- gas-phase dissociative electron attachment e⁻ + Ir(allyl)(CO) → Ir(CO) + allyl⁻: ωB97M-V//ωB97X-D3(BJ) (remark: not checked against measurements) 0 K thermochemical limit for the reaction 2.39 eV
- gas-phase negative ion formation via e⁻ + MnOCl → MnO + Cl⁻: r2SCAN-D4//ωB97X-D3(BJ) (remark: not checked against measurements) 0 K thermochemical limit for the reaction -0.05 eV
- dissociative electron capture by gaseous InCl3(CO) to form the InCl3⁻ anion and neutral CO: r2SCAN-D4//ωB97X-D3(BJ) (remark: not checked against measurements) 0 K thermochemical limit for the reaction -2.16 eV
- gas-phase dissociative electron attachment e⁻ + SiF(NMe2)3 → Si(NMe2)3⁻ + F: B2GP-PLYP-D3(BJ)//ωB97X-D3(BJ) (remark: not checked against measurements) 0 K thermochemical limit for the reaction 6.04 eV
- gas-phase dissociative ionization e⁻ + Li(Me-amd) → Li⁺ + Me-amd + 2 e⁻, Me-amd: N,N'-dimethylacetamidinato: ωB97M-V//ωB97X-D3(BJ) (remark: not checked against measurements) 0 K thermochemical limit for the reaction 9.15 eV
- gas-phase dissociative ionization e⁻ + Rh(MeCp)(C2H4) → Rh(C2H4)⁺ + MeCp + 2 e⁻: B2GP-PLYP-D3(BJ)//ωB97X-D3(BJ) (remark: not checked against measurements) 0 K thermochemical limit for the reaction 10.74 eV
- the gas-phase dissociative electron attachment e⁻ + CoF(NH2) → CoF⁻ + NH2: PBE0-D3(BJ)//ωB97X-D3(BJ) (remark: not checked against measurements) 0 K thermochemical limit for the reaction 2.05 eV
- gas-phase ion-pair formation e⁻ + GaMe2(OiPr) → GaMe2⁺ + OiPr⁻ + e⁻: r2SCAN-D4//ωB97X-D3(BJ) (remark: not checked against measurements) 0 K thermochemical limit for the reaction 8.27 eV